Computed values

[RPBE on r²SCAN geometries] interstitial Ta in amorphous Ru70Ta30, geometry-optimized from the largest cavities, site average (remark: not checked against measurements; a learned potential made the glass): solution energy (against bulk Ta) = -0.30 eV
[r2SCAN meta-GGA] Ta2AlC (P63/mmc), Ca on Al's site (remark: not checked against measurements): solution energy (against bulk Ca and bulk Al) = 2.73 eV
[optB86b-vdW on r²SCAN geometries] hexagonal Ti2AlN (P63/mmc), Sn_i defect (remark: not checked against measurements; it pushes an atom of Al off its site): solution energy (against bulk Sn) = 2.17 eV
[PBEsol on rescaled r²SCAN geometries] orthorhombic Mo2C (Pbcn), N bound to the Mo vacancy, N coordination: 5 Mo, host C off-site, includes vacancy creation, reference states: gaseous N2 for N, pure element for removed Mo (remark: not checked against measurements): solution energy (without zero-point energy) = 2.23 eV, solution energy (with zero-point energy from r2SCAN) = 2.25 eV
[RPBE on r²SCAN geometries] interstitial Be in amorphous Ti38B25N37, geometry-optimized from the largest cavities, site average (remark: not checked against measurements; a learned potential made the glass): solution energy (against bulk Be) = -0.16 eV
[r2SCAN meta-GGA] cubic CoSi2 (Fm-3m), Sc_Si defect, Δμi ≤ 0 and vacancy E_f ≥ 0 as the only bounds on the rich limits, no limits from other compounds (remark: not checked against measurements): solution energy (Co-rich, Sc from bulk Sc) = 0.06 eV, solution energy (Si-rich, Sc from bulk Sc) = 0.67 eV
[DD-PBE0 on r²SCAN geometries] extra Co atom in amorphous sp²-bonded BN, charge q = +1, EF − E_VBM = Eg/2, mean of the per-cell minimum-energy sites (remark: not checked against measurements; the glass is a bond-switching model; the glass settled further in some cells; charge or spin leaves the guest in some cells): solution energy (against a free Co atom) = -2.54 eV
[DD-PBE0 on r²SCAN geometries] extra tin atom in porous organosilicate glass (SiCOH) with a 2:3 methyl-to-Si ratio, charge q = +1, EF − E_VBM = Eg/2, mean of the per-cell minimum-energy sites (remark: not checked against measurements; the glass is a bond-switching model): solution energy (against a free Sn atom) = -1.28 eV